DFT results

Crystal, Space group, System, Theory, Remark, Result
CsI₆NaPb₂, P4/mmm, -, LDA, -, harmonic average of the effective mass of holes over crystal directions 0.119 mₑ
CGeSi₂, P4̄m2, under biaxial strain of +1% in the (001) plane, PET-OMAD-S (machine-learned potential), -, cell volume per atom 15 Å3/atom
Co₅Ir₅Ru₂, P3m1, -, PBEsol, doubtful, magnetic moment per atom 0.6 Bohr magnetons per atom
RbSe₆Te₂, R3̄m, -, r2SCAN, -, cell volume per atom 35 Å3/atom
perovskite MgGeO3, Pnma, "+3% uniaxial strain along [001], other dimensions held", PBE+D3, -, harmonic average of the effective mass of holes over crystal directions 1.227 mₑ; strain-induced change in total energy 8.115 meV/atom; uniaxial normal stress (compression negative) 8.585 GPa
C₂Cr₃N, P6̄2m, under biaxial strain of -0.8% in the (0001) plane, AM05, doubtful, mean density of states in a window of roughly ±0.2 eV centred on EF 0.392 states/eV per atom; strain-induced change in total energy 2.627 meV/atom; average in-plane stress (σxx + σyy)/2 (tensile > 0) -6.533 GPa
AlInPSb, P3m1, -, LDA, -, formation enthalpy -0.2 eV per atom
ordered Mg₀.₅Cd₀.₅Te, R3m, under biaxial strain of +0.75% in the (0001) plane, PBEsol, -, me* 0.10 mₑ